Computed values

Task: estimate the PBEsol on HSE06 geometries result for an O vacancy (charge 0; 2.5 Å into the amorphous SiO2 from the interface; nearest its centre are Si at 1.2 Å, Si at 1.5 Å and O at 1.9 Å) in a stack of SiO2 on Si(111) (remark: atoms' shifts narrowly missed their lab check; one small model of the interface).
Answer: initial-state Si 2p binding-energy shift caused by the defect (one atom 3.8 Å from the defect's centre, the higher in value of 2 sorts there) 0.09 eV, initial-state O 1s binding-energy shift caused by the defect (one atom 3.8 Å from the defect's centre) 0.00 eV, initial-state Si 2p binding-energy shift caused by the defect (one atom 3.9 Å from the defect's centre) 0.02 eV and initial-state Si 2p binding-energy shift caused by the defect (one atom 4.1 Å from the defect's centre) 0.06 eV

Q: What does PBEsol on HSE06 geometries give for interstitial O (charge -2; 3.1 Å into the amorphous SiO2 from the SiO2/HfO2 interface nearest the channel's upper face; nearest its centre are O at 0.0 Å, Si at 1.6 Å and Si at 1.6 Å) in a stack of HfO2 on Si(001) with an interfacial SiO2 layer (remark: atoms' shifts narrowly missed their lab check; one small model of the interface; includes a wider rearrangement of the stack; atoms move off their sites)?
A: The initial-state Si 2p binding-energy shift caused by the defect (one atom 1.6 Å from the defect's centre, the lower in value of 2 sorts there) is -0.61 eV, the initial-state Si 2p binding-energy shift caused by the defect (one atom 1.6 Å from the defect's centre, the higher in value of 2 sorts there) is -0.22 eV, the initial-state O 1s binding-energy shift caused by the defect (one atom 2.5 Å from the defect's centre, the lower in value of 2 sorts there) is -0.51 eV, the initial-state O 1s binding-energy shift caused by the defect (one atom 2.5 Å from the defect's centre, the higher in value of 2 sorts there) is -0.13 eV, the initial-state O 1s binding-energy shift caused by the defect (one atom 2.6 Å from the defect's centre) is -0.74 eV and the initial-state O 1s binding-energy shift caused by the defect (one atom 2.7 Å from the defect's centre, the lower in value of 2 sorts there) is -1.20 eV.